formula & space group & theory & enthalpy of formation [eV per atom] \\
\hline
Hf2Zr3Si3B & P63/mcm & DFT-r2SCAN & -0.85 \\